| Compound | System | Theory | Remark | Energy of the heaped or upright form relative to the flat-lying form [eV] |
|---|---|---|---|---|
| a 4-atom Ta cluster on Pt(111) | unreacted with the surface | RPBE | the same calculation in r2SCAN+rVV10 missed its lab check; rests on an intact structure that is metastable against reacting with the surface | 0.85 |
| adsorbed Mg cluster of size n = 2 on Al(111) | unreacted on the surface | DFT-PBEsol | the same calculation in r2SCAN+rVV10 missed its lab check | 1.00 |
| Re4/MoS₂ monolayer, freestanding, with 1 in 16 top S atoms vacant | unreacted on the surface | HSE06+D3(BJ)//r2SCAN+rVV10 | the same calculation in r2SCAN+rVV10 missed its lab check; rests on an intact structure that is metastable against reacting with the surface; the flat form isn't level | -1.48 |
| Ru_5 on clean monoclinic WO₃(001) | unreacted on the surface | r2SCAN+rVV10 | this method missed its lab check; an atom lies within the surface; the flat form isn't level | -1.13 |
| a 5-atom Ta cluster on Rh(111) | unreacted with the surface | RPBE | the same calculation in r2SCAN+rVV10 missed its lab check | 0.79 |
| a 4-atom Al cluster on monolayer MoTe2 | unreacted with the surface | r2SCAN+rVV10 in VASP | this method missed its lab check | 0.46 |
| 6-atom Mn nanocluster on bare Si-Co-Si-terminated CoSi₂(111) | unreacted on the surface | r2SCAN+rVV10 | this method missed its lab check; a larger cell may hold a lower, longer shape; the flat form isn't level | 0.69 |
| adsorbed Re4 cluster on an α-cristobalite SiO₂(101) slab with areal densities of 2.4 nm⁻² for OSi(CH3)3 and 2.4 nm⁻² for OH | unreacted on the surface | r2SCAN+rVV10 | this method missed its lab check; may include a change of the surface itself; an atom lies within the surface; a lower flat form between the capping groups may have been missed; rests on an intact structure that is metastable against reacting with the surface; the flat form may be barely stable, or a saddle; the flat form isn't level | -1.09 |
| adsorbed Zn cluster of size n = 5 on Cu(111) | unreacted on the surface | DFT-PBEsol | the same calculation in r2SCAN+rVV10 missed its lab check; a larger cell may hold a lower, longer shape | 0.24 |
| 4-atom Pd cluster on β-Si₃N₄(101̄0) with 4.5 NH₂ and 4.5 NH per nm² | unreacted on the surface | rev-vdW-DF2 | the same calculation in r2SCAN+rVV10 missed its lab check; the flat form isn't level | -0.07 |
| cluster of 2 antimony atoms on a (0001)-oriented 4H-SiC substrate passivated with one H per uppermost Si atom | unreacted on the surface | DFT-PBEsol | the same calculation in r2SCAN+rVV10 missed its lab check | 0.00 |
| Au_5/ML-MoSe₂ (ML = monolayer) | unreacted on the surface | r2SCAN+rVV10 | this method missed its lab check; the program warned about an electronic state; the flat form isn't level | -0.08 |